First-principles data

compound	symmetry	method	remark	energy of formation [eV per atom]
BaGe2Sn3	P6/mmm	GGA-PBEsol	-	-0.2
monoclinic ordered PbSnS₁.₅Se₀.₅	Cm	PET-OMAD-S (machine-learned potential)	-	-0.5
tetragonal Mo₂NbIr	P4₂/mmc	SevenNet-l3i5 (machine-learned potential)	-	-0.3
tetragonal RuNi₈	I4/mmm	LDA	doubtful: it includes the strain energy of another functional's geometry	0.1
tetragonal Hf₂ZrC₃	I4/mmm	vdW-DF-cx	doubtful: it includes the strain energy of another functional's geometry	-1.1
tetragonal AgSbSn	I4mm	BEEF-vdW	-	0.1
orthorhombic Mo₂PtNi	Pmmm	SCAN	doubtful: it includes the strain energy of another functional's geometry	-0.2
tetragonal W₂IrRh	P4/mmm	PET-OMat-S (machine-learned potential)	-	-0.2